[DFT-HSE06] MgPd6Ga8, film with its surfaces parallel to the (10-11) planes, about 12 Å thick (on the ordered crystal's own axes): work function = 4.4 eV
[DFT-r2SCAN] (10-10) RuIr3 surface [P6_3/mmc], 9.4 Å film: work function = 5.5 eV
[r2SCAN+SOC] (001) Ca3Ir2Zn3 surface [Cmcm], 14.8 Å film: work function = 3.9 eV
[vdW-DF2] (10-11) Cu2HfP2 surface [P-3m1], 8.6 Å film: work function = 5.5 eV
[DFT (LDA)] (10-11) Nb4VSn2 surface [R-3m], 8.0 Å film: work function = 3.7 eV
[r2SCAN+D3(BJ)] (110) Y5Cu4Ga surface [P4/mmm], 7.3 Å film: work function = 3.3 eV
[DFT-r2SCAN] Hf2CrSi2 [P4/mbm], (100) surface, 6.4 Å film (remark: doubtful): work function = 3.7 eV
[SOGGA] TiAu, film with its surfaces parallel to the (100) planes, about 14 Å thick, with Cu for the outermost Au: work function = 4.1 eV
[HSE12s] (110) Zr4CoAg surface [P4/mmm], 4.5 Å film (remark: doubtful): work function = 3.7 eV
[DFT-r2SCAN] Mg2SeI2, chlorine-on-selenium substitution (Cl(Se)) in a sheet, 1 in 9: work function = 3.2 eV
[HISS] (11-20) La4Zn3Ga surface [R-3m], 7.8 Å film (remark: doubtful: the cell's symmetry or starting geometry may have kept it from a lower structure): work function = 3.2 eV
[DFT-r2SCAN] (100) In3AlSb4 surface [C2/m], 21.0 Å film: work function = 4.6 eV
[r2SCAN+D3(BJ)-ATM+SOC] (110) WPt4 surface [I4/m], 8.8 Å film: work function = 5.1 eV
[DFT-r2SCAN] (001) Ta4Nb surface [I4/m], 11.5 Å film: work function = 3.7 eV
[DFT-r2SCAN] CuGeP2, film with its surfaces parallel to the (110) planes, about 8 Å thick (on the ordered crystal's own axes), with As for the outermost P: work function = 5.1 eV
[HISS] (010) SiC surface [Amm2], 9.4 Å film: work function = 4.6 eV [experiment: SiC (phase not stated): work function 4.4 eV]
[DFT-HSE06] Fe2Co3Ni2, film with its surfaces parallel to the (100) planes, about 8 Å thick (on the ordered crystal's own axes), with Mn for the outermost Fe: work function = 3.7 eV
[DFT-r2SCAN] (110) TaOsSb surface [F-43m], 13.1 Å film: work function = 4.3 eV
[rMS-RPBEl] (110) TiCrMnAl surface [F-43m], 8.4 Å film (remark: doubtful): work function = 4.3 eV
[DFT-HSE06] (110) MnAgAl2 surface [P4/mmm], 7.9 Å film: work function = 4.5 eV
[DFT-PBEsol] (10-10) LaRhGa surface [P-62m], 18.4 Å film: work function = 2.7 eV
[DFT-HSE06] (001) Ti5Co6Ni surface [Immm], 5.9 Å film: work function = 4.4 eV
[MGGAC] Ca3Cu2O4Br2 [I4/mmm], 2D sheet, 2 layers: work function = 5.8 eV
[BEEF-vdW] NiZnAl4 [I41/amd], (110) surface, 6.1 Å film: work function = 4.7 eV
[DFT-HSE06] (10-10) Ba7Sr4Ca surface [P-3m1], 17.5 Å film: work function = 2.3 eV
[DFT-HSE06] Zr5Ru [C2/m], (100) surface, 20.5 Å film: work function = 3.3 eV
[DFT-PBEsol] PdAu4Ag3, film with its surfaces parallel to the (100) planes, about 10 Å thick ({110} on the underlying tetragonal axes), with Cu for the outermost Ag: work function = 5.0 eV
[vdW-DF3-opt2] (10-10) Nb6CN2 surface [P-31m], 4.6 Å film: work function = 3.8 eV
[r2SCAN+SOC] (110) Ba2ZnIn surface [Fm-3m], 5.8 Å film: work function = 2.5 eV
[optPBE-vdW] (110) PuSb2 surface [Cmce], 4.3 Å film: work function = 4.3 eV
[MS1] (100) ZrS surface [P4/nmm], 8.9 Å film: work function = 3.1 eV
[optB88-vdW] (11-20) BaSrCuGe surface [R3m], 4.3 Å film: work function = 2.7 eV